Simulation summary

GaKO₂ (space group #33) by HISS (remark: doubtful) => hole effective mass (harmonic mean over directions) 4.847 m₀
AsHMg₂ (space group #166) by TM => E_f -0.38 eV/atom